| compound | case | functional | mean Zr bond length inside a domain [Å] | l_av(Zr), domain wall [Å] | mean Zr bond length at the transition state for domain-wall motion [Å] |
|---|---|---|---|---|---|
| the 180° domain wall on (010) in polar orthorhombic (Pca21) ZrO2 | with the tetragonal pattern kept and the polar layers shifted by half a cell | r2SCAN+rVV10 | 2.160 | 2.195 | 2.242 |